First-principles data

| formula | symmetry | method | mean atomic volume [Å3/atom] |
|---|---|---|---|
| Ti10B3C3Si4 | #10 | GGA-PBEsol | 12.6 |